| crystal | symmetry | system | method | remark | result |
|---|---|---|---|---|---|
| an extra Ca atom in phosphosilicate glass with one P to eight Si | - | charge 0, mean over cells' lowest sites | DD-PBE0 on r²SCAN geometries | not checked against measurements; the glass is a bond-switching model | E_sol (ref. free Ca atom) -4.30 eV |
| hafnium diboride | No. 191 | Na interstitial | r2SCAN meta-GGA | not checked against measurements; may not be converged with the cell's size | heat of solution of Na from bulk sodium 12.58 eV |
| isolated Ag atom dissolved in borosilicate glass (B/Si = 4/15) | - | charge q = +1, EF − E_VBM = Eg/2, mean of the per-cell minimum-energy sites | DD-PBE0 on r²SCAN geometries | not checked against measurements; the glass is a bond-switching model | E_sol (ref. free Ag atom) -1.44 eV |
| additional vanadium atom in the amorphous Ta₂N matrix | - | seeded in the largest open-volume sites and relaxed, site-averaged | PBEsol on r²SCAN geometries | not checked against measurements; a learned potential made the glass; the glass settled further at some sites | insertion energy relative to bulk V -0.55 eV |
| Mo atom dissolved interstitially in amorphous Ta₃N₅ | - | charge q = +2, EF − E_VBM = Eg/2, mean of the per-cell minimum-energy sites | DD-PBE0 on r²SCAN geometries | not checked against measurements; a learned potential made the glass | E_sol (ref. free Mo atom) -7.37 eV |
| GeSe glass | - | one H2O molecule, energetically preferred site in one glass model, centered 2.63 Å from the nearest atom of the unperturbed network, closest approach H–Se at 2.17 Å | rev-vdW-DF2 on r²SCAN+rVV10 geometries | not checked against measurements; a learned potential made the glass | insertion energy (from the gas phase, negative when bound) -0.36 eV |
| Ir_i in a-Si:H ([H] = 10 at.%) | - | charge state 0, averaged over the lowest-energy site in each cell | PBEsol on r²SCAN geometries | not checked against measurements; a learned potential made the glass; an electronic state is unsure; the glass settled further in some cells | insertion energy relative to bulk Ir -1.09 eV; E_sol (ref. free Ir atom) -9.46 eV |
| an extra Co atom in amorphous ZrSiO4 | - | charge +1, Fermi level at mid-gap, mean over cells' lowest sites | PBEsol on r²SCAN geometries | not checked against measurements; a learned potential made the glass | insertion energy relative to bulk Co 1.45 eV; E_sol (ref. free Co atom) -4.37 eV |